Calculated properties

SCAN run on KTaF6 (potassium tantalum fluoride) (space group Fm-3m), at the lattice parameters of TlTaF6 finished: theoretical smallest direct gap = 7.166 eV